First-principles data

Formula, System, Method, Remark, "S 2p3/2 core-level binding energy (CLBE, Fermi-level reference, aligned to one measured peak) [eV]"
"uncovered, distorted (100) face of TaN in its cubic phase", "S atom (bonded to 2 C, and to Ta of the surface) of intact adsorbed thiophene, 0.65 nm⁻² coverage", PBEsol ΔSCF on r2SCAN+rVV10 geometries, "its lab check passed, but had no case like this; the thin slab distorts; the surface is metastable, as it has a lower form; the slab is probably too thin, so it may be 0.4 eV off", 163.42